Q: What does r2SCAN+rVV10 with HSE06 band edges give for orthorhombic Gd3NbO7 (010) on top of cubic PbTe (100) (remark: 4f levels left out)?
A: The valence offset (film less substrate) is -1.81 eV and the conduction offset (film less substrate) is 2.06 eV.

Task: estimate the r2SCAN+rVV10 with HSE06 band edges result for orthorhombic GaO2H (100) on top of tetragonal HgCdTe2 (001) [zincblende (100)].
Answer: valence offset (film less substrate) -3.64 eV and conduction offset (film less substrate) 1.45 eV